Computed values

CrUMoO₆ [P3̄1c, #163]
functional: r2SCAN+U shifted to the HSE06 gap
static refractive index n(0): 2.49
clamped-ion dielectric permittivity ε(∞): 6.21
n at 589 nm: 2.91
optical anisotropy Δn in the long-wavelength limit: 0.199
birefringence at 589 nm: 0.264
lowest photon energy with direct absorption coefficient α_dir ≥ 1 μm⁻¹: 1.87 eV